First-principles data

Cu3GeO10P2 in P21/m was studied in r²SCAN, where its rms vibrational amplitude of Cu in the a direction at 298 K equals 0.113 Å, its root-mean-square displacement of copper atoms along b at 298 K equals 0.076 Å, its rms vibrational amplitude of copper in the c direction at 298 K equals 0.101 Å, its rms vibrational amplitude of Ge in the a direction at 298 K equals 0.072 Å, its root-mean-square displacement of germanium atoms along b at 298 K equals 0.070 Å and its rms vibrational amplitude of germanium in the c direction at 298 K equals 0.068 Å. Within r²SCAN, Pd4SrO8 in R-3m is found to have an rms vibrational amplitude of strontium in the c direction at 298 K of 0.081 Å, a u_rms of Sr perpendicular to c at 298 K of 0.111 Å, an rms vibrational amplitude of palladium in the c direction at 298 K of 0.089 Å, a u_rms of Pd perpendicular to c at 298 K of 0.060 Å, an rms vibrational amplitude of oxygen in the c direction at 298 K of 0.095 Å and a u_rms of O perpendicular to c at 298 K of 0.079 Å. Within r²SCAN, distrontium cuprate (Sr2CuO3) in Immm is found to have an rms vibrational amplitude of O in the a direction at 298 K of 0.096 Å, a root-mean-square displacement of oxygen atoms along b at 298 K of 0.078 Å and an rms vibrational amplitude of oxygen in the c direction at 298 K of 0.075 Å. EuSeO3Cl in Pnma was studied in r²SCAN, where its rms vibrational amplitude of Eu in the a direction at 298 K equals 0.128 Å, its root-mean-square displacement of europium atoms along b at 298 K equals 0.092 Å, its rms vibrational amplitude of europium in the c direction at 298 K equals 0.111 Å, its rms vibrational amplitude of Se in the a direction at 298 K equals 0.123 Å, its root-mean-square displacement of selenium atoms along b at 298 K equals 0.112 Å and its rms vibrational amplitude of selenium in the c direction at 298 K equals 0.124 Å. Within r²SCAN, W2Gd2O9 in P-1 is found to have an rms vibrational amplitude of O in the a direction at 298 K of 0.086 Å, a root-mean-square displacement of oxygen atoms along b at 298 K of 0.085 Å and an rms vibrational amplitude of oxygen in the c direction at 298 K of 0.089 Å. FeLa4OS6 in Cm was studied in r²SCAN, where its rms vibrational amplitude of La in the a direction at 298 K equals 0.113 Å, its root-mean-square displacement of lanthanum atoms along b at 298 K equals 0.109 Å, its rms vibrational amplitude of lanthanum in the c direction at 298 K equals 0.099 Å, its rms vibrational amplitude of Fe in the a direction at 298 K equals 0.103 Å, its root-mean-square displacement of iron atoms along b at 298 K equals 0.100 Å and its rms vibrational amplitude of iron in the c direction at 298 K equals 0.129 Å. RuMgSbO6 in P42nm was studied in r²SCAN, where its rms vibrational amplitude of magnesium in the c direction at 298 K equals 0.060 Å, its u_rms of Mg perpendicular to c at 298 K equals 0.072 Å, its rms vibrational amplitude of ruthenium in the c direction at 298 K equals 0.046 Å, its u_rms of Ru perpendicular to c at 298 K equals 0.052 Å, its rms vibrational amplitude of antimony in the c direction at 298 K equals 0.048 Å and its u_rms of Sb perpendicular to c at 298 K equals 0.054 Å. Within r²SCAN, Y3AgO6 in P-1 is found to have an rms vibrational amplitude of Ag in the a direction at 298 K of 0.071 Å, a root-mean-square displacement of silver atoms along b at 298 K of 0.056 Å, an rms vibrational amplitude of silver in the c direction at 298 K of 0.059 Å, an rms vibrational amplitude of Y in the a direction at 298 K of 0.062 Å, a root-mean-square displacement of yttrium atoms along b at 298 K of 0.070 Å and an rms vibrational amplitude of yttrium in the c direction at 298 K of 0.077 Å. SnMgTeO6 in P-31c was studied in r²SCAN, where its rms vibrational amplitude of magnesium in the c direction at 298 K equals 0.082 Å, its u_rms of Mg perpendicular to c at 298 K equals 0.083 Å, its rms vibrational amplitude of tin in the c direction at 298 K equals 0.080 Å, its u_rms of Sn perpendicular to c at 298 K equals 0.056 Å, its rms vibrational amplitude of tellurium in the c direction at 298 K equals 0.063 Å and its u_rms of Te perpendicular to c at 298 K equals 0.053 Å. Cs2NiP2S6 in P21/c was studied in r2SCAN+rVV10, where its rms vibrational amplitude of Cs in the a direction at 298 K equals 0.167 Å, its root-mean-square displacement of cesium atoms along b at 298 K equals 0.147 Å, its rms vibrational amplitude of cesium in the c direction at 298 K equals 0.156 Å, its rms vibrational amplitude of Ni in the a direction at 298 K equals 0.109 Å, its root-mean-square displacement of nickel atoms along b at 298 K equals 0.128 Å and its rms vibrational amplitude of nickel in the c direction at 298 K equals 0.121 Å. Within r²SCAN, LaSi3N5 in P212121 is found to have an rms vibrational amplitude of La in the a direction at 298 K of 0.069 Å, a root-mean-square displacement of lanthanum atoms along b at 298 K of 0.067 Å, an rms vibrational amplitude of lanthanum in the c direction at 298 K of 0.070 Å, an rms vibrational amplitude of Si in the a direction at 298 K of 0.052 Å, a root-mean-square displacement of silicon atoms along b at 298 K of 0.052 Å and an rms vibrational amplitude of silicon in the c direction at 298 K of 0.056 Å. BiSrF7 in P21/m was studied in r²SCAN, where its rms vibrational amplitude of Sr in the a direction at 298 K equals 0.107 Å, its root-mean-square displacement of strontium atoms along b at 298 K equals 0.102 Å, its rms vibrational amplitude of strontium in the c direction at 298 K equals 0.089 Å, its rms vibrational amplitude of Bi in the a direction at 298 K equals 0.084 Å, its root-mean-square displacement of bismuth atoms along b at 298 K equals 0.085 Å and its rms vibrational amplitude of bismuth in the c direction at 298 K equals 0.081 Å. Within r2SCAN+U, MnBaKO4 in Pnma is found to have an rms vibrational amplitude of K in the a direction at 298 K of 0.138 Å, a root-mean-square displacement of potassium atoms along b at 298 K of 0.132 Å, an rms vibrational amplitude of potassium in the c direction at 298 K of 0.149 Å, an rms vibrational amplitude of Ba in the a direction at 298 K of 0.087 Å, a root-mean-square displacement of barium atoms along b at 298 K of 0.118 Å and an rms vibrational amplitude of barium in the c direction at 298 K of 0.093 Å. YBiO3 in R3c was studied in r²SCAN, where its rms vibrational amplitude of yttrium in the c direction at 298 K equals 0.090 Å, its u_rms of Y perpendicular to c at 298 K equals 0.077 Å, its rms vibrational amplitude of bismuth in the c direction at 298 K equals 0.093 Å, its u_rms of Bi perpendicular to c at 298 K equals 0.092 Å, its rms vibrational amplitude of oxygen in the c direction at 298 K equals 0.105 Å and its u_rms of O perpendicular to c at 298 K equals 0.101 Å. wurtzite gallium phosphide in P63mc was studied in r²SCAN, where its rms vibrational amplitude of gallium in the c direction at 298 K equals 0.081 Å, its u_rms of Ga perpendicular to c at 298 K equals 0.083 Å, its rms vibrational amplitude of phosphorus in the c direction at 298 K equals 0.075 Å and its u_rms of P perpendicular to c at 298 K equals 0.079 Å. Within r²SCAN, Ba5Dy8Zn4O21 in I4/m is found to have an rms vibrational amplitude of oxygen in the c direction at 298 K of 0.084 Å and a u_rms of O perpendicular to c at 298 K of 0.084 Å. Within r²SCAN, Ta5Ge3 in I4/mcm is found to have an rms vibrational amplitude of tantalum in the c direction at 298 K of 0.064 Å, a u_rms of Ta perpendicular to c at 298 K of 0.056 Å, an rms vibrational amplitude of germanium in the c direction at 298 K of 0.077 Å and a u_rms of Ge perpendicular to c at 298 K of 0.060 Å. Within r2SCAN+rVV10, lanthanum(III) selenide (La2Se3) in P21/m is found to have an rms vibrational amplitude of La in the a direction at 298 K of 0.102 Å, a root-mean-square displacement of lanthanum atoms along b at 298 K of 0.086 Å, an rms vibrational amplitude of lanthanum in the c direction at 298 K of 0.089 Å, an rms vibrational amplitude of Se in the a direction at 298 K of 0.099 Å, a root-mean-square displacement of selenium atoms along b at 298 K of 0.097 Å and an rms vibrational amplitude of selenium in the c direction at 298 K of 0.101 Å. Within r2SCAN+rVV10, SnSr2SbAs in P21/m is found to have an rms vibrational amplitude of Sb in the a direction at 298 K of 0.131 Å, a root-mean-square displacement of antimony atoms along b at 298 K of 0.115 Å, an rms vibrational amplitude of antimony in the c direction at 298 K of 0.127 Å, an rms vibrational amplitude of As in the a direction at 298 K of 0.128 Å, a root-mean-square displacement of arsenic atoms along b at 298 K of 0.114 Å and an rms vibrational amplitude of arsenic in the c direction at 298 K of 0.115 Å. Within r2SCAN+rVV10, Ca2Sr2SbAsO in I4mm is found to have an rms vibrational amplitude of strontium in the c direction at 298 K of 0.102 Å, a u_rms of Sr perpendicular to c at 298 K of 0.103 Å, an rms vibrational amplitude of calcium in the c direction at 298 K of 0.102 Å, a u_rms of Ca perpendicular to c at 298 K of 0.085 Å, an rms vibrational amplitude of antimony in the c direction at 298 K of 0.084 Å and a u_rms of Sb perpendicular to c at 298 K of 0.086 Å. PbBi2Po2S2 in R-3m was studied in r2SCAN+rVV10, where its rms vibrational amplitude of sulfur in the c direction at 298 K equals 0.111 Å and its u_rms of S perpendicular to c at 298 K equals 0.114 Å. Within r2SCAN+U, Sr2FePtO6 in P21/c is found to have an rms vibrational amplitude of Sr in the a direction at 298 K of 0.084 Å, a root-mean-square displacement of strontium atoms along b at 298 K of 0.087 Å, an rms vibrational amplitude of strontium in the c direction at 298 K of 0.083 Å, an rms vibrational amplitude of Fe in the a direction at 298 K of 0.066 Å, a root-mean-square displacement of iron atoms along b at 298 K of 0.066 Å and an rms vibrational amplitude of iron in the c direction at 298 K of 0.065 Å. In2CdGeN4 in I-42m was studied in r²SCAN, where its rms vibrational amplitude of nitrogen in the c direction at 298 K equals 0.078 Å and its u_rms of N perpendicular to c at 298 K equals 0.073 Å. Within r²SCAN, PtGd2BaO5 in P4/mbm is found to have an rms vibrational amplitude of oxygen in the c direction at 298 K of 0.087 Å and a u_rms of O perpendicular to c at 298 K of 0.095 Å. Within r2SCAN+U, VCrAsO6 in P42nm is found to have an rms vibrational amplitude of oxygen in the c direction at 298 K of 0.058 Å and a u_rms of O perpendicular to c at 298 K of 0.066 Å. TlHgCl3 in Pnma was studied in r2SCAN+rVV10, where its rms vibrational amplitude of Cl in the a direction at 298 K equals 0.169 Å, its root-mean-square displacement of chlorine atoms along b at 298 K equals 0.167 Å and its rms vibrational amplitude of chlorine in the c direction at 298 K equals 0.149 Å. Within r2SCAN+rVV10, MgCdSeS in P3m1 is found to have an rms vibrational amplitude of magnesium in the c direction at 298 K of 0.129 Å, a u_rms of Mg perpendicular to c at 298 K of 0.119 Å, an rms vibrational amplitude of cadmium in the c direction at 298 K of 0.135 Å, a u_rms of Cd perpendicular to c at 298 K of 0.143 Å, an rms vibrational amplitude of selenium in the c direction at 298 K of 0.119 Å and a u_rms of Se perpendicular to c at 298 K of 0.129 Å. VNbP in Pnma was studied in r²SCAN, where its rms vibrational amplitude of Nb in the a direction at 298 K equals 0.062 Å, its root-mean-square displacement of niobium atoms along b at 298 K equals 0.057 Å, its rms vibrational amplitude of niobium in the c direction at 298 K equals 0.059 Å, its rms vibrational amplitude of V in the a direction at 298 K equals 0.058 Å, its root-mean-square displacement of vanadium atoms along b at 298 K equals 0.072 Å and its rms vibrational amplitude of vanadium in the c direction at 298 K equals 0.053 Å. SnTl2O3 in Pnma was studied in r²SCAN, where its rms vibrational amplitude of Tl in the a direction at 298 K equals 0.141 Å, its root-mean-square displacement of thallium atoms along b at 298 K equals 0.112 Å, its rms vibrational amplitude of thallium in the c direction at 298 K equals 0.148 Å, its rms vibrational amplitude of Sn in the a direction at 298 K equals 0.085 Å, its root-mean-square displacement of tin atoms along b at 298 K equals 0.066 Å and its rms vibrational amplitude of tin in the c direction at 298 K equals 0.084 Å. Within r²SCAN, AlHg2AgS4 in I-42m is found to have an rms vibrational amplitude of silver in the c direction at 298 K of 0.189 Å, a u_rms of Ag perpendicular to c at 298 K of 0.184 Å, an rms vibrational amplitude of mercury in the c direction at 298 K of 0.186 Å, a u_rms of Hg perpendicular to c at 298 K of 0.181 Å, an rms vibrational amplitude of aluminum in the c direction at 298 K of 0.105 Å and a u_rms of Al perpendicular to c at 298 K of 0.111 Å. BaSnS3 in Pnma was studied in r2SCAN+rVV10, where its rms vibrational amplitude of Ba in the a direction at 298 K equals 0.105 Å, its root-mean-square displacement of barium atoms along b at 298 K equals 0.087 Å, its rms vibrational amplitude of barium in the c direction at 298 K equals 0.102 Å, its rms vibrational amplitude of Sn in the a direction at 298 K equals 0.095 Å, its root-mean-square displacement of tin atoms along b at 298 K equals 0.087 Å and its rms vibrational amplitude of tin in the c direction at 298 K equals 0.091 Å. Within r2SCAN+U, PtMnNi2O8 in P2/m is found to have an rms vibrational amplitude of Ni in the a direction at 298 K of 0.061 Å, a root-mean-square displacement of nickel atoms along b at 298 K of 0.051 Å, an rms vibrational amplitude of nickel in the c direction at 298 K of 0.060 Å, an rms vibrational amplitude of Mn in the a direction at 298 K of 0.065 Å, a root-mean-square displacement of manganese atoms along b at 298 K of 0.054 Å and an rms vibrational amplitude of manganese in the c direction at 298 K of 0.069 Å.